Computed values

Q: What does r²SCAN give for an O atom (bonded to 2 In and 1 Ga; 3.77 Å from the defect) at interstitial H (charge -1; as H on metal; nearest metals Ga at 1.6 Å, Ga at 2.5 Å, In at 2.7 Å, Ga at 3.2 Å and Ga at 3.8 Å) in underdense amorphous InGaZnO4 of density 5.24 g/cm³ (remark: not checked against measurements; a learned potential made the glass; usually not the lowest form at this charge; without the cell's charged background, about 0.2 eV higher per unit of positive charge; with the core hole its sign may differ)?
A: The initial-state O 1s core-level shift (CLS) from the mean O binding energy in the defect-free film is -0.39 eV and the initial-state ΔBE(O 1s) vs. the same atom without the defect is 0.02 eV.